- OH on p(2×1)-O/Mo(110), 0.5 ML O in threefold hollows, intact molecule, surface coverage 0.89 nm^-2: RPBE minimum O-Mo distance between adsorbate O and surface Mo 2.13 Å
- the gas-phase ion-pair formation e⁻ + Cr(CO)3 → Cr(CO)2⁻ + CO⁺ + e⁻: r2SCAN-D4//ωB97X-D3(BJ) (remark: not checked against measurements; a ground state's spin is unsure) minimum energy thermochemically required for the reaction at 0 K 14.49 eV
- Si₂₈B₆P₄O₇₅ glass (a borophosphosilicate with Si, B and P in the atomic proportions 14:3:2), reaction Si-O + NH3 → Si-NH2 + H-O of one molecule with one Si-O bond, scissile bond 1.66 Å, one site picked for a low-lying TS, Si reaction center bound to 4 O, departing O bound to 1 P and 1 Si at 123° from the scissile bond: PBE0-D3(BJ) on r2SCAN+rVV10 geometries (remark: barely checked against measurements; the glass is a bond-switching model; other bonds change too; probably about 0.2 eV too low, to judge by coupled cluster on molecules; includes a lasting rearrangement of the glass) ETS (vs. free gas + empty glass) 0.18 eV
- gas-phase reaction Sn(nBu)Cl3 → SnHCl3 + C4H8, C4H8: 1-butene: transition-state theory on PBE0-D3(BJ) (remark: not checked against measurements) log10 of the high-pressure-limit unimolecular rate constant k∞ in s⁻¹ at 200 °C -18.1, log10 of the high-pressure-limit unimolecular rate constant k∞ in s⁻¹ at 300 °C -12.6, log10 of the high-pressure-limit unimolecular rate constant k∞ in s⁻¹ at 400 °C -8.7
- gas-phase ion-pair formation e⁻ + Al(iPr)Cl2 → AlCl2⁻ + iPr⁺ + e⁻: PBE0-D3(BJ)//ωB97X-D3(BJ) (remark: not checked against measurements) minimum energy thermochemically required for the reaction at 0 K 8.09 eV
- the aqueous equilibrium [CoF3(H2O)3] ⇌ [CoF3(OH)(H2O)2]⁻ + H⁺: DLPNO-CCSD(T)/CBS//B3LYP-D4 plus ωB97M-V/SMD solvation with no outer waters and a literature proton hydration energy (remark: the same calculation in ωB97M-V/SMD missed its lab check; the method's mean absolute error on like measurements is 4.4 log units; a species may have a lower form) acid dissociation exponent at 25 °C 7.3
- amorphous SiO2 with one OH group to six Si (modelled as Si36O75H6), one HF molecule, at one cell's lowest site, centred 2.38 Å from the nearest atom of the undisturbed glass, closest contact H to O 1.56 Å, at rest: r2SCAN+rVV10 (remark: the glass is a bond-switching model) atoms-in-molecules (AIM) net molecular charge -0.04 e, guest molecule bond length 0.975 Å, displacement of the most displaced atom of the amorphous host 1.02 Å, E_strain (glass) 0.12 eV
- amorphous GaZnO_x (Ga/Zn = 1/2), Ga atom (neighbours O at 1.87, 1.92 and 2.02 Å; H at 1.55 Å; nearest metal Zn at 2.82 Å; 1.55 Å from the defect) at an O vacancy holding one H (charge +1; as H on metal; the missing O was bonded to 2 Ga and 1 Zn; nearest metals Ga at 1.7 Å, Zn at 2.9 Å, Ga at 3.0 Å, Zn at 3.4 Å and Zn at 3.4 Å): HSE06 on r2SCAN geometries (remark: such values missed their lab check; a learned potential made the glass) NQCC C_Q for Ga-71 -35.9 MHz, EFG tensor asymmetry 0.64
- amorphous InGaO_x (In/Ga = 3/1), O atom (bonded to 3 In and 1 Ga; to 2 In and 1 Ga without the defect; 2.67 Å from the defect) at interstitial H (charge -1; as H on metal; nearest metals Ga at 1.5 Å, In at 2.3 Å, In at 2.5 Å, In at 3.3 Å and Ga at 3.4 Å): DFT (r2SCAN) (remark: not checked against measurements; a learned potential made the glass; usually not the lowest form at this charge; includes a lasting rearrangement of the glass; without the cell's charged background, about 0.2 eV higher per unit of positive charge; with the core hole its sign may differ) ΔEB(O 1s, initial state) with respect to the pristine-film O average -0.17 eV, defect-induced initial-state shift in the O 1s binding energy of the same atom 0.10 eV
- decomposition of chemisorbed or physisorbed AlHI to surface-bound AlH and I on Al/Ir-terminated IrAl(110): rev-vdW-DF2 (remark: this method missed its lab check; a bond is so stretched that an adsorbate may be little more than its pieces; the barrier may be far too high, as the path may not begin at the reactant's lowest pose; DFT didn't follow the whole path; the saddle is mainly another motion than the bond's breaking) forward barrier Ea,fwd, referenced to the adsorbed reactant 0.78 eV
- cubic Ir in Fm3̄m, under uniaxial tension along [211], all other stress components relaxed: DFT (r2SCAN) transverse strain ε_[011̄] under an applied tensile strain of 1% -0.3 %, transverse strain ε_[011̄] under an applied tensile strain of 2.5% -0.6 %, transverse strain ε_[011̄] under an applied tensile strain of 5% -1.0 %
- mono-Cl-terminated Ge(111), one Cl per top-layer Ge, etch step H(g) → H (on its neighbour Ge), with none of the surface's bonds parted (the first reaction of H• near the Ge-Ge back bond of (*Ge)3GeCl), surface area of 1.25 nm² per cell: r2SCAN+rVV10 bond distance of the new Ge–H bond in the final state 1.60 Å
- alpha-Al2O3 in R-3c, Hf on Al's site, neutral, 1 unpaired electron: DFT (PBEsol) (remark: the force constants are rough; sensitive to a small gap between the defect's levels) Hf–O stretching force constant for the 3 nearest O neighbors 11.5 eV/Å², k_stretch(Hf–O) for the 4th–6th nearest O 6.7 eV/Å²
- cyclo[C(C(CH₂)(CH₃))CHCHC(CH₃)CHCH](ads) + O(ads) → cyclo[C(C(CH)(CH₃))CHCHC(CH₃)CHCH](ads) + OH(ads) on Ru(101̄1): RPBE//rev-vdW-DF2 activation energy relative to the separately adsorbed reactants 1.41 eV
- TMA adsorbed on F-terminated Si(111) with one F per outermost Si atom, intact molecule, surface coverage 0.87 nm^-2: r2SCAN+rVV10 (remark: an idealized termination) E_def,surf 0.01 eV, E_def(adsorbate) 0.02 eV, adsorbate-surface interaction energy relative to the deformed fragments -0.41 eV, E_ads,nl (nonlocal dispersion part of the adsorption energy) -0.24 eV
- a Si dangling bond (backed by two Si and one O) with added O near the interface of HfO2 on Si(001), 0.5 Å into the Si from interface 1, the upper (001) face of Si against HfO2: DFT (r2SCAN) (remark: one site in one model; the site was built around H, so may be tight; a lower structure may be missing; the passivant also bonds to other atoms; not checked against measurements) energy gain on capture of a free O atom (positive if bound) without change of the charge state -1 7.07 eV, Eb vs. free O atom (EF = EV of Si, positive if bound) 6.29 eV, Eb vs. free O atom (EF at Si midgap, positive if bound) 6.67 eV, O binding energy with respect to the isolated atom, Fermi energy at the conduction-band edge of Si (positive if binding is favourable) 7.04 eV
- OSG network (SiCOH) of composition Si₂₂C₂₂O₃₃H₆₆ with as many CH3 groups as silicon atoms, reaction Si-CH3 + HCl → Si-Cl + CH4 of one molecule with one Si-CH3 bond, at one 1.85 Å bond picked for a low product, with the attacked Si bonded to 2 O and 2 C, and the leaving C to 3 H and 1 Si at angles of 110°, 111° and 112° to the bond, at the transition state: r2SCAN+rVV10 (remark: the glass is a bond-switching model) Bader effective charge of the Si being attacked 3.00 e, Bader charge on the leaving C atom -0.44 e, Bader charge of the chlorine from the molecule -0.71 e, transferred-H Bader charge 0.15 e
- parallel-stacked bilayer H-MoTe₂ (AbA BcB), sites labeled bottom to top, uppercase for anions, external vertical electric field D/ε0, upward taken as positive, frozen geometry: DFT (LDA) (remark: not checked against measurements) calculated bandgap at an external field of 2 V/nm 0.934 eV
- cubic GaAs in F4̄3m, Si_As at the (110) APB, after a lateral shift from the ideal structure, charge state -1: r2SCAN (VASP) (remark: not checked against measurements) segregation energy at the site closest to the fault plane (negative = bound) -0.417 eV
- Si₃₂P₄O₇₄ model of phosphosilicate glass with one phosphorus atom per eight silicon atoms, one CO molecule, min.-energy site, 1 cell, d(center–nearest atom) = 3.05 Å in pristine glass, min. contact d(O···O) = 3.08 Å: rev-vdW-DF2 on r2SCAN+rVV10 geometries (remark: not checked against measurements; the glass is a bond-switching model) binding energy of the dissolved species in the host (free gas as zero, negative if bound) -0.26 eV
- TiSi2 in Cmcm: DFT (r2SCAN) (remark: not checked against measurements) area-normalised bulk conductance in the ballistic limit ([100] direction, 300 K) 0.362 ×10¹⁵ S/m²
- MoO₂Cl₂ on an otherwise clean Rh(111) surface, coverage 1.01 per nm², reacted: split into MoO2Cl (on Rh) and Cl (on Rh), 1 Mo-Cl bond opened: r2SCAN+rVV10 (remark: this method missed its lab check; other products may be lower) reactive adsorption energy relative to the gas-phase molecule (negative = exothermic) -3.25 eV
- a-Al₂O₃/(2̄01) β-Ga₂O₃ heterostructure, model's 31 Ga atoms bonded to six O in the β-Ga2O3 in a stack: PBEsol on HSE06 geometries (remark: atoms' shifts narrowly missed their lab check; one small model of the interface; the glass has partly ordered) mean initial-state Ga 2p binding-energy shift (relative to the mean line inside the β-Ga2O3) -0.11 eV, lowest initial-state Ga 2p binding-energy shift (relative to the mean line inside the β-Ga2O3) -0.42 eV, highest initial-state Ga 2p binding-energy shift (relative to the mean line inside the β-Ga2O3) 0.15 eV
- cubic CaF₂ in Fm3̄m, O incorporated on the F sublattice, net charge -1 e: DFT (r2SCAN) (remark: such values missed their lab check, which had only other elements) initial-state Ca 2p core-level binding-energy shift relative to the perfect crystal, averaged over 4 atoms 2.2 Å from the defect center -1.15 eV, initial-state F 1s core-level binding-energy shift relative to the perfect crystal, averaged over 6 atoms 2.8 Å from the defect center -0.70 eV, initial-state F 1s core-level binding-energy shift relative to the perfect crystal, averaged over 5 atoms 3.8 Å from the defect center -0.54 eV